Calculations on a Zn atom (with a share of the trapped electrons; neighbours O at 1.94, 1.98 and 2.13 Å; nearest metal In at 2.52 Å; 2.7 Å from the defect) at an O vacancy holding one H (charge -1; as H on metal; the missing O was bonded to 1 In, 2 Ga and 1 Zn; nearest metals Ga at 1.8 Å, In at 2.5 Å, Ga at 2.5 Å, Zn at 2.7 Å and Zn at 2.9 Å) in amorphous InGaZnO4 with a low mass density of 5.53 g cm⁻³ with r2SCAN (remark: a learned potential made the glass; it may ionize in a larger cell; metals trap two of the electrons, and in HSE06 such forms are almost never as stable as charge +1; includes a lasting rearrangement of the glass) yield a change in s-orbital occupation in the atomic sphere relative to the same atom in the defect-free structure of 0.06.
With r2SCAN-D4//ωB97X-D3(BJ), we obtain for the dissociation of an isolated AlH3(PH3) molecule into AlH2(PH3) and H⁻ upon capture of a free electron (remark: not checked against measurements) a thermochemical threshold at 0 K of 2.68 eV.
With r2SCAN+rVV10, we obtain for a full inhibitor layer of (dimethylamino)trimethylsilane (bound by SiMe3(NMe2) → SiMe3(NMe2)*) on amorphous Al2O3 with 7.2 F per nm² (1.11 nm² cell, 0.9 molecules per nm²) (remark: one more molecule would fit; one patch of a glass that a learned potential made; the slab has a lower form) an average N-Al bond length to the surface of 2.02 Å, an average Bader charge on each molecule's largest adsorbed fragment of 0.07 e and a change in cell dipole moment relative to the uninhibited surface, positive with the positive end outward of 0.84 e Å.
Calculations on TiF4 adsorbed on α-quartz SiO2(0001) with 9.7 geminal silanols per nm² (coverage 0.70 per nm², intact) with r2SCAN+rVV10 yield a net Bader charge of the adsorbate of -0.12 e and a vacuum level shift upon adsorption of 0.59 eV.
Calculations on a Ga atom (bonded to 4 O at 1.80 to 1.94 Å) in amorphous In-Ga-Zn oxide (In:Ga:Zn = 1:4:1) (defect-free, quenched sample 2) with r2SCAN (remark: such values missed their lab check; a learned potential made the glass; the sign means little, as η is near 1) yield a C_Q(⁷¹Ga) of 22.8 MHz and an asymmetry parameter of the nuclear quadrupole interaction of 0.92.
Calculations on Sb-doped 4H-SiC (P6₃mc, 1.56% of C sites substituted, 7.6×10²⁰ cm⁻³) (ordered array of neutral impurities on hexagonal (h) sites, 4 nearest-neighbor Si, pure host's r2SCAN lattice, local symmetry 3m, spin-orbit coupling neglected) with TASK on r2SCAN geometries (remark: not checked against measurements; another form is close in energy, and other methods may prefer it; the Fermi level is uncertain) yield a Fermi energy measured from the bottom of the conduction band of 0.347 eV.
Calculations on a H interstitial defect (H_i) in beta-silicon nitride (at the global minimum of its migration energy profile) with PBEsol (remark: not checked against measurements) yield a lowest principal value of the elastic dipole tensor for q = -1, E_F = E_VBM (positive = expansive) of 3.1 eV, an intermediate principal value of the force dipole tensor (elastic dipole, positive for dilation of the crystal) in the -1 charge state, E_F at the valence band top of 4.4 eV and a maximum eigenvalue of the elastic dipole tensor P_ij for q = -1 and E_F = E_VBM (positive = expansive) of 11.5 eV.
With transition-state theory on optB88-vdW//r2SCAN+rVV10, we obtain for tricarbonyl(2,3-dimethylbutadiene)ruthenium adsorbed on a full inhibitor layer of butanethiol (bound by BuSH → C4H9S* + ½ H2; 5.6 per nm²), less one molecule per cell, on bare (100) face of TiN (1.78 nm² surface unit cell, gas-phase pressure of 10 Pa) (remark: not checked against measurements; its electronic state is in doubt; the reference layer relaxed to a lower form; with estimated vibrations) a log10 of the equilibrium fractional coverage of the molecular (non-dissociated) precursor state at 250 °C, ignoring its reactions of -9.2.
With LDA, we obtain for ZrO2:Y (Pca2₁, Y on 6.25% of cation sites, 1.56% of O sites vacant for charge balance), dopants filling adjacent (010) cation planes in turn (homogeneous switching, Pca2_1 → Pbcm → Pca2_1 with O crossing the cation planes, stress-free Zr30Y2O63 cell) (remark: the same calculation in r2SCAN+rVV10 missed its lab check; real films switch at far lower fields) a forward intrinsic coercive field (maximum-slope estimate from the switching path) of 15.4 MV/cm and an E_c (intrinsic, max. path slope, backward) of 15.5 MV/cm.
Calculations on the loss of I from Al(N(CH3)2)I* forming Al(N(CH3)2)* and I* over Al3Ti(110) (Al-terminated) with harmonic transition-state theory on r2SCAN+rVV10//rev-vdW-DF2 (remark: the same calculation in rev-vdW-DF2 missed its lab check on barriers) yield a log10 of the forward rate constant in s⁻¹ at 200 °C of 0.5, a log10 of the forward rate constant in s⁻¹ at 300 °C of 2.6, a log10 of the forward rate constant in s⁻¹ at 400 °C of 4.1 and a log10 of the backward rate constant in site⁻¹ s⁻¹ at 300 °C and unit coverages of 9.7.
Calculations on dissociative electron capture by gaseous AsOBr2 to give AsOBr⁻ and atomic bromine with CCSD(T)//ωB97X-D3(BJ) (remark: not checked against measurements) yield a thermochemical threshold at 0 K of -1.08 eV.
With PBEsol, we obtain for N-substituted o-ZrO2 (Pca2₁, polar) with N on 3.12% of anion sites and compensating vacancies on 1.56% of O sites (no applied stress, Zr32O61N2 model cell, single-domain crystal, axis convention: 1 the longest axis, 3 parallel to P on the fluorite-referenced branch) (remark: not checked against measurements) a piezoelectric charge constant d33 of -1.6 pm/V, a piezoelectric charge constant d31 of -1.7 pm/V, a piezoelectric charge constant d32 of -3.0 pm/V, a piezoelectric charge constant d15 of -2.4 pm/V, a piezoelectric charge constant d24 of 9.7 pm/V and a clamped-film piezoelectric coefficient d33,f along c of -3.17 pm/V.
Calculations on an In atom (with a share of the trapped electrons; neighbours O at 2.18, 2.26, 2.26, 2.34 and 2.43 Å; nearest metal In at 2.80 Å; 2.59 Å from the defect) at interstitial H (charge -1; as a hydroxyl; nearest metals In at 2.6 Å, In at 2.6 Å, Zn at 2.7 Å, In at 2.7 Å and Zn at 2.7 Å) in amorphous In-Zn-O with In:Zn = 1:1 with r2SCAN ΔSCF (remark: not checked against measurements; a learned potential made the glass; the structure isn't a minimum in HSE06; it may ionize in a larger cell; metals trap two of the electrons, and in HSE06 such forms are almost never as stable as charge +1; includes a lasting rearrangement of the glass; without the cell's charged background, about 0.2 eV higher per unit of positive charge) yield an In 3d XPS binding energy shift vs. the mean over In atoms in the defect-free film of 0.01 eV.
With HSE06, we obtain for a Ru interstitial defect (Ru_i) in A-type lanthana (remark: a lower state may be missing; this method missed its lab check on levels) a full width at half maximum of the emission band at 300 K for hole capture at charge +1 of 0.73 eV.
With r2SCAN+rVV10//rev-vdW-DF2, we obtain for Si2H6 adsorbed on Si-terminated C54-TiSi2(111) precovered with 8.8 Br per nm² (1.36 nm² cell) (remark: the same calculation in rev-vdW-DF2 missed its lab check on clean surfaces; the surface itself rearranges; the layer has a lower arrangement that the search missed; may include a further rebuilding of the surface; the layer is metastable) an E_ad (negative = bound) of -0.29 eV.
With ωB97X-D3(BJ), we obtain for gaseous VO2⁺ (singlet, cation of: vanadium dioxide) a ZPVE of 0.176 eV.
Calculations on an isolated neutral Cl–Cd atom pair (lowest electronic state found, classical scattering, repulsive part of the potential, vs. center-of-mass energy) with scalar-relativistic LDA (remark: not checked against measurements; the basis may hold a barely bound electron too tightly) yield a transport cross-section σ_tr at E = 3000 eV of 0.634 Å².
With rev-vdW-DF2//r2SCAN+rVV10, we obtain for the reaction 1/2 F2(g) → F(surface) on InP(110) surface carrying 5.4 adsorbed fluorine atoms per nm², with no adsorbates beforehand (1.47 nm² slab cell) (remark: r2SCAN+rVV10 missed its lab check on metals; a rebuilt layer, which a real surface needn't reach) a ΔE_r averaged over coverage from 0 to this value of -3.29 eV and an incremental reaction energy, averaged from 4.1 per nm² up to this coverage of -3.32 eV.
Calculations on the reaction RuCpEt(CO)2 → Ru(C5H5)Et(CO)* + CO (RuCpEt(CO)2 = dicarbonyl(cyclopentadienyl)(ethyl)ruthenium) on hydroxylated monoclinic ZrO2(-111), with 4.5 bridging OH per nm² (1.33 nm² cell) with ωB97M-V//r2SCAN+rVV10 (remark: r2SCAN+rVV10 missed its lab check on barriers) yield a surface reaction barrier starting from the adsorbed state of 1.82 eV and an E_TS relative to the separated reactants of 0.86 eV.
With ωB97M-V/SMD//B3LYP-D4, we obtain for the first transition state for B-N bond breaking in aqueous etching of SiBN (cluster model B(OH)2-NHSiH3, H2O attack assisted by H3PO4) (3 further explicit waters, etchant at 1 mol/L, associative path; at this point: B-O forms) a Wiberg bond order between the central B and the leaving N of 0.71, an IAO charge on the central B atom of 0.88 e, an IAO-derived partial atomic charge on the N being displaced of -0.86 e and a WBI of the forming B–O bond of 0.26.
With HSE06 (partly with r2SCAN force constants) + T-matrix and Boltzmann transport, we obtain for substitutional Li (Li_Si) in silicon (q = -1, S = 2/2, without phonon–carrier scattering, n_def = 1×10²⁰ cm⁻³) (remark: the same calculation in r2SCAN missed its lab check on dopants that give free carriers; leaves out scattering by the defect's spin or reorientation; rough, as its electronic state depends on the k-points; rough, as an atom is too loosely held to be harmonic) a lattice thermal conductivity suppression (1 − κ_L/κ_L,0) at 300 K of 77 % and an additional thermal resistivity at 300 K of 19 m K/kW.
With r2SCAN, we obtain for GaN (wurtzite, P6_3mc) ((0001) film, +2% biaxial strain, single-domain) (remark: not checked against measurements) an elastic constant C11 of 326 GPa, an elastic constant C12 of 102 GPa, an elastic constant C13 of 87 GPa, an elastic constant C33 of 359 GPa and an elastic constant C44 of 100 GPa.
Calculations on the gas-phase dissociative ionization e⁻ + SiCpMe3 → SiMe3 + Cp⁺ + 2 e⁻ with ωB97M-V//ωB97X-D3(BJ) (remark: not checked against measurements) yield a thermochemical threshold at 0 K of 11.62 eV.
Calculations on a hydroxyl's O at interstitial H (charge -1; with two electrons trapped on metals) in amorphous mixed oxide of indium, gallium and zinc in the atomic proportions 2:1:2 with LAK on r2SCAN geometries (remark: such values missed their lab check; a learned potential made the glass; most sites may ionize in a larger cell; some sites aren't minima in HSE06; most sites include a lasting rearrangement of the glass; most sites are probably less stable than at charge +1) yield a mean magnitude of the ¹⁷O quadrupolar coupling constant C_Q over 16 sites of 5.55 MHz, an unsigned ¹⁷O QCC (C_Q), min. over 16 sites of 3.89 MHz, a 16-site maximum of the magnitude of C_Q = eQV_zz/h for O-17 of 7.31 MHz, a 1σ spread in the magnitude of C_Q(¹⁷O) across 16 sites of 1.12 MHz, a ¹⁷O NMR quadrupolar coupling magnitude abs(C_Q), averaged over the 3 sites with 2 O–In and 1 O–Zn bonds each of 5.49 MHz and a ¹⁷O NMR quadrupolar coupling magnitude abs(C_Q), averaged over the 3 sites with 1 O–In and 1 O–Zn bonds each of 5.72 MHz.
With RPBE on rescaled r2SCAN geometries, we obtain for a free-standing [001] nanowire (d = 0.55 nm) of orthorhombic titanium monosilicide in #62 (8 atoms per unit cell, composition Ti4Si4) (remark: this method missed its lab check on elements' work functions) a work function Φ of 3.93 eV.
Calculations on orthorhombic Cu2SnTe3 in #44 (after r2SCAN structural relaxation, unit cell with a < c < b) with r2SCAN + spin-orbit coupling + Boltzmann transport with a constant mean free path (remark: the same calculation in r2SCAN missed its lab check; without dispersion, so weakly bound layers or chains may lie too far apart; its Fermi surface is small, so slight doping could change this greatly; it has a gap, or nearly one, in some functional, so may be no metal; a component's sign depends on the scattering that is assumed; so anisotropic that a polycrystal's value can lie far from the mean) yield a low-field ordinary Hall constant at 295 K for a field applied along the a direction (positive if hole-like) of -65.4 ×10⁻¹⁰ m³/C, an initial slope dρ_H/dB of the ordinary Hall resistivity for B ∥ b at 295 K (negative if electron-like) of 2.98 ×10⁻¹⁰ m³/C, a low-field ordinary Hall coefficient R_H at 295 K for B ∥ c of -96.5 ×10⁻¹⁰ m³/C and an ordinary Hall coefficient R_0 in the weak-field limit at 295 K, averaged over directions (negative for electron-like carriers) of -53.0 ×10⁻¹⁰ m³/C.
Calculations on the gas-phase dissociation SnMe3(acac)⁺ → SnMe3⁺ + acac (acac: acetylacetonato) with ωB97M-V//ωB97X-D3(BJ) (remark: not checked against measurements) yield an energy change on dissociation at 0 K of 2.10 eV.
With PBEsol, we obtain for hexagonal Y2Ni12As7 in #174 (r2SCAN-relaxed structure) a ballistic conductance per unit area across the (0001) plane of 0.396 ×10¹⁵ S/m², a ballistic conductance per unit area across the (10-10) plane of 0.177 ×10¹⁵ S/m², a ballistic conductance per unit area across the (11-20) plane of 0.178 ×10¹⁵ S/m² and a ballistic conductance per unit area across the (10-11) plane of 0.373 ×10¹⁵ S/m².
Calculations on an adlayer of MoCp on Mo(110) (slab cell with a surface area of 1.12 nm²) with r2SCAN+rVV10//rev-vdW-DF2 (remark: not checked against measurements; lies above a mixture of thinner and denser layers in rev-vdW-DF2) yield a mean formation energy per adsorbate at 1.8 per nm², against Mo(s), CH4(g) and H2(g) of 5.01 eV.
With r2SCAN, we obtain for Zr_Al at the ISF on the (111) plane in cubic aluminum arsenide in #216 (q = +1) a Bader charge on Zr at the site closest to the fault plane of 1.80 e, a nearest-neighbor distance of Zr on the site nearest the fault plane of 2.597 Å, a zirconium Bader net charge away from the fault (bulk-like site) of 1.80 e and a Zr nearest-neighbour distance far from the fault plane of 2.594 Å.
With ωB97M-V//ωB97X-D3(BJ), we obtain for the gas-phase dissociation InH2(NMe2)⁻ → InH2 + NMe2⁻ (remark: not checked against measurements) an energy change on dissociation at 0 K of 2.66 eV.
Calculations on the I2 stacking fault on (0001) in InN in P63mc (with 10×10²⁰ free electrons per cm³) with r2SCAN yield a dilatation normal to the fault plane of 0.032 Å.